{"compound": "YNiSb2", "space_group": "P4/nmm", "method": "DFT-r2SCAN", "Y-4d N(EF) per eV per Y atom": 0.52, "Ni-3d N(EF) per eV per Ni atom": 0.77, "Sb-5s N(EF) per eV per Sb atom": 0.030, "Sb-5p N(EF) per eV per Sb atom": 0.37}
{"compound": "Al1 La2 Pt1", "space_group": "Amm2, orthorhombic", "method": "DFT-r2SCAN", "density of states at the Fermi energy [per eV per atom]": 1.01}
{"compound": "In3 La2", "space_group": "Fdd2, orthorhombic", "method": "DFT-r2SCAN", "La-5d N(EF) per eV per La atom": 1.24, "La-4f N(EF) per eV per La atom": 0.11, "In-5s N(EF) per eV per In atom": 0.042, "In-5p N(EF) per eV per In atom": 0.43}
{"compound": "Mn1 O4 V1", "space_group": "Pc, monoclinic", "method": "r2SCAN+U", "electron band mass [m_e]": 1.70}
{"compound": "Al1 B2 Ta5", "space_group": "I4/mcm, tetragonal", "method": "DFT-r2SCAN", "volume per atom [Å³/atom]": 14.4}
{"compound": "La1 N3 Ta1", "space_group": "Cm, monoclinic", "method": "DFT-r2SCAN", "per-atom electron population of the occupied N(2p) states": 3.9, "band center ε_2p − E_VBM of occupied N states [eV]": -2.82}
{"compound": "CsGdP4O12", "space_group": "P21/c", "method": "DFT-r2SCAN", "net magnetic moment μ [μB/atom]": 0.39}
{"compound": "Ba2 K3 Te6 U1", "space_group": "C2/m, monoclinic", "method": "r2SCAN+rVV10", "avg. Bader vol. (K) [Å3]": 23.4, "avg. Bader vol. (Ba) [Å3]": 29.5, "avg. Bader vol. (U) [Å3]": 22.4, "avg. Bader vol. (Te) [Å3]": 55.2}
{"compound": "Sr2MnN2", "space_group": "C2/m", "method": "DFT-HSE06", "computed bandgap energy [eV]": 0.99}
{"compound": "Mn1 O4 Ti1", "space_group": "P2/c, monoclinic", "method": "r2SCAN+U", "elastic tensor component C11 [GPa]": 312, "elastic tensor component C12 [GPa]": 184, "elastic tensor component C13 [GPa]": 154, "elastic tensor component C22 [GPa]": 384, "elastic tensor component C23 [GPa]": 132, "elastic tensor component C33 [GPa]": 423}
{"compound": "Bi2 Ca1 Y2", "space_group": "P4/mbm, tetragonal", "method": "r2SCAN+rVV10", "plasma frequency ωp [eV]": 1.42, "rms band velocity at the Fermi level [×10⁵ m/s]": 2.89, "figure of merit ρ0λ [×10⁻¹⁶ Ω m²]": 75.9, "minimum unscreened plasma frequency [eV]": 1.29, "largest intraband plasma frequency [eV]": 1.48, "ρλ along the most favorable axis [×10⁻¹⁶ Ω m²]": 72.2}
{"compound": "La3Ag2Au", "space_group": "P4/mmm", "method": "DFT-r2SCAN", "optical dielectric constant (real part, 633 nm)": -2.4, "imaginary dielectric function ε2(633 nm)": 14}